{"formula": "CdZnSi₂O₆", "sg": "R3", "case": "ε_[11̄00] = +3%, uniaxial", "xc": "DFT (PBE)", "electron effective mass m* [m₀]": 0.31}
{"formula": "wurtzite BN", "case": "biaxially strained by +1.5% in the (0001) plane", "xc": "HSE06@PBE", "calculated VBM–CBM gap [eV]": 6.69, "experimental value": "unstrained BN (phase not stated): band gap 6.0 eV"}
{"formula": "InOF", "sg": "Fddd", "xc": "DFT (PBEsol)", "remark": "without LO-TO splitting", "highest phonon wavenumber at q = 0 (without LO–TO splitting) [cm^-1]": 592}
{"formula": "InF", "case": "sheet", "xc": "DFT (PBEsol)", "electron affinity χ [eV]": 3.06}
{"formula": "Sr₃VMn₂O₉", "sg": "R3̄m", "xc": "r2SCAN meta-GGA", "largest on-site spin moment [μB]": 3.240}
{"formula": "TiO₂(B)", "sg": "C2/m", "case": "biaxially strained by +1.5% in the (100) plane", "xc": "GFN1-xTB (tight binding)", "remark": "doubtful", "harmonic average of the effective mass of holes over crystal directions [m₀]": 4.833, "experimental value": "unstrained TiO2 (anatase, I41/amd): hole mass 0.8 m_e (298 K)"}
{"formula": "Na₂LiF₃", "sg": "P3̄m1", "case": "biaxially strained by -2% in the (0001) plane", "xc": "PET-OMAD-S (machine-learned potential)", "E(ε) − E(0) [meV/atom]": 3.230, "average of the two in-plane principal stresses (tension taken as positive) [GPa]": -2.513}
{"formula": "Y₂InGaO₆", "sg": "P6̄m2", "case": "+2% [112̄0] uniaxial strain, lateral dimensions fixed", "xc": "PBE0@PBE", "calculated VBM–CBM gap [eV]": 4.57}
{"formula": "Mg₂PBr", "sg": "R3m", "xc": "PBEsol+D3(BJ)", "average volume per atom [Å3/atom]": 25.7}
{"formula": "3C-SiC", "case": "ε_[110] = +3%, uniaxial", "xc": "HSE06@PBE", "calculated VBM–CBM gap [eV]": 1.99, "experimental value": "unstrained SiC (β (cubic, diamond-type), F-43m): band gap 2.2 eV"}
{"formula": "ordered K₂Te₀.₇₅Se₀.₂₅", "sg": "Pm3̄m", "xc": "DFT (PBE)", "B_0 [GPa]": 14}
{"formula": "ordered Sn₀.₅Ge₀.₅S", "sg": "Pmn2₁", "case": "pressurized to 8 GPa", "xc": "rVV10", "first-shell S bond distance (max.) [Å]": 2.659, "ΔV/V_0 [%]": -14.81}